transition-state theory on r2SCAN+rVV10 run on single cobalt atom on the (110) face of copper (remark: this method missed its lab check on barriers; the prefactor is assumed, and may be tenfold off) finished: hopping rate per path in the easiest direction at 25 °C = 4.9e+06 s⁻¹, hopping rate per path in the easiest direction at 100 °C = 7.6e+07 s⁻¹, hopping rate per path in the easiest direction at 250 °C = 1.7e+09 s⁻¹, hopping rate per path in the easiest direction at 400 °C = 9.8e+09 s⁻¹